hydroxylated α-cristobalite SiO₂(101) (single silanols, 4.9 OH/nm²), band of the Si-O stretch of OH bonded to Hf and Si (one mode per cell) at the reacting site before the step O-HfI3* + H2S → O-HfI2(SH)* + HI (earlier: HfI4 binds at O-H and loses I as HI), lateral cell size 1.6 nm² by DFT-PBEsol (remark: not checked against measurements; less sure, as it couples to atoms that were held) -> out-of-plane IR intensity per cell 47 km/mol